First-principles data

crystal; symmetry; system; functional; remark; result
Ta2N (ditantalum nitride); P-31m; diffusion of interstitial He, in the slowest direction, along [001]; r²SCAN+rVV10 + harmonic transition-state theory on rescaled r²SCAN geometries and vibrations; "not checked against measurements; most of the impurity would be trapped at vacancies, so a measured diffusivity would be lower; reaching this path from the most stable site may cost more"; "log10 diffusivity (m²/s, T = 100 °C) -14.9; log10 diffusivity (m²/s, T = 400 °C) -11.1; log10 diffusivity (m²/s, T = 800 °C) -9.4; apparent activation energy of the diffusion coefficient at 400 °C 0.62 eV; log10 D0 (D0 in m²/s, T = 400 °C) -6.5"
IrSi (iridium monosilicide); Pnma; diffusion of interstitial Na, axes b < a < c; PBEsol on r²SCAN geometries; not checked against measurements; "energy barrier for migration parallel to [010] 1.72 eV; migration barrier in all three dimensions 2.12 eV; formation energy of the highest transition state for Na migration, referenced to bulk Na 5.16 eV; energy of the true interstitial relative to the lowest-energy configuration, in which it occupies a host site 1.18 eV; diffusion barrier between interstitial sites, excluding paths that rest on a host atom's site 0.94 eV"